Calculated properties

formula; symmetry; functional; remark; mixing energy relative to TlAlF4 and TlScF4 in the P4/mmm structure [meV per atom]
Tl2ScAlF8 (thallium scandium aluminum fluoride); I4/mmm, no. 139; SCAN; doubtful: it includes the strain energy of another functional's geometry; -8.124